Simulation summary

According to BLYP, Mn4Ir3PtSn4 (P-43m) (up-up-down-down spin configuration) (remark: doubtful) has an energy difference ΔE with respect to the FM-initialised solution of -73.89 meV per Mn atom.
At the r²SCAN level, Ba2MnNiAs2N (P1) (spin spiral, turn angle 120°) (remark: doubtful) shows an energy difference ΔE with respect to the FM-initialised solution of 125.4 meV per Mn atom.
At the LDA level, MnAl2Ga (P6_3/mmc) (AFM ↑↓↑↓) (remark: doubtful: it includes the strain energy of another functional's geometry) shows an energy difference ΔE with respect to the FM-initialised solution of 17.77 meV per Mn atom.
According to HSE06, CsK2MnSe4 (I-42m) (spin spiral, turn angle 120°) (remark: doubtful) has an energy difference ΔE with respect to the FM-initialised solution of -9.377 meV per Mn atom.
At the OFR2 level, MnCu4In (F-43m) (spins up-up-down-down) (remark: doubtful) shows an energy difference ΔE with respect to the FM-initialised solution of 65.85 meV per Mn atom.
According to HSE06, Rb2MnCl6 (Fm-3m) (tetrahedral magnetic structure) (remark: doubtful: the k-mesh, or the interpolation on it, may be too coarse) has an energy difference ΔE with respect to the FM-initialised solution of -15.75 meV per Mn atom.
At the LDA level, ThMn2Si2 (I4/mmm) (up-up-down magnetic order) (remark: doubtful: it includes the strain energy of another functional's geometry) shows an energy difference ΔE with respect to the FM-initialised solution of -16.92 meV per Mn atom.
According to MS-B86bl, MnTiSb2 (P-3m1) (up-up-down magnetic order) (remark: doubtful) has an energy difference ΔE with respect to the FM-initialised solution of 107.8 meV per Mn atom.
According to B1WC, BaMnOsO6 (P312) (up-up-down magnetic order) (remark: doubtful) has an energy difference ΔE with respect to the FM-initialised solution of -139.5 meV per Mn atom.
According to r²SCAN, MnCo2B4 (Immm) (AFM ↑↓↑↓) (remark: doubtful) has an energy difference ΔE with respect to the FM-initialised solution of 16.78 meV per Mn atom.
At the r²SCAN level, Mn2N (P-31m) (120° magnetic order) (remark: doubtful) shows an energy difference ΔE with respect to the FM-initialised solution of -187.0 meV per Mn atom.
According to WC, Cu2MnSbS4 (Fmm2) (spins 120° spiral) (remark: doubtful) has an energy difference ΔE with respect to the FM-initialised solution of 51.08 meV per Mn atom.
According to WC, MnRh3Ga2 (P-3m1) (spins up-down-up-down) (remark: doubtful) has an energy difference ΔE with respect to the FM-initialised solution of 19.70 meV per Mn atom.